DFT-HSE06 predicts that ordered Ta0.5Nb2.5Si2 (space group P4/m) has an atomic volume of 15.7 A^3/atom.
r2SCAN+D3(BJ) predicts that Nb3VS10 (space group Pm) has an atomic volume of 22.4 A^3/atom.
GFN1-xTB (tight binding) gives ordered InP0.75As0.25 (space group P3m1) (+2.4% strain along the [0001] axis, no transverse cell relaxation) (remark: without LO-TO splitting) a highest phonon wavenumber at q = 0 (without LO–TO splitting) of 329 cm-1.
r2SCAN+SOC gives Ti2NbAl3 (space group Cmmm) a calculated energy band gap of 0.00 eV.
DFT-PBEsol predicts that Ga3NP2 (space group P63mc) has an enthalpy of formation of -0.24 eV/atom.
DFT-r2SCAN gives Zn3ZrTi2N6 (space group P31m) a mean electronic dielectric constant ε∞ of 9.647 and an orientationally averaged refractive index in the long-wavelength limit of 3.106.
DFT (LDA) predicts that PdAgO2 (space group Pmmm) ((001) plane strained biaxially by -1%) has an average DOS within approximately ±0.2 eV of the Fermi level of 0.462 states/eV per atom and an average Fermi velocity of 3.169 10⁵ m/s.
DFT-PBEsol predicts that Sc2LaSi6 (space group P6/mmm) (remark: without LO-TO splitting) has a highest phonon wavenumber at q = 0 (without LO–TO splitting) of 507 cm-1.
DFT-HSE06 gives L12 NbRu3 (under uniaxial strain of -1% in the [001] direction) an atomic volume of 14.2 A^3/atom.
DFT-r2SCAN gives LuMgTi4Co6 (space group I4/mmm) (remark: doubtful) a lowest q = 0 optical phonon frequency ν_opt (minus sign if imaginary) of 98.90 cm-1.
B3LYP predicts that ordered AlAs0.75Sb0.25 (space group R3m) has a calculated energy band gap of 1.93 eV.
DFT-PBEsol gives AlCoB (space group P4/nmm) an enthalpy of formation of -0.32 eV/atom.